DFT results

crystal; case; functional; remark; migration energy [eV]
rock-salt MgO; diffusion of interstitial Ga, path: the lowest for long-range travel, charge +3; PBEsol; not checked against measurements; 0.71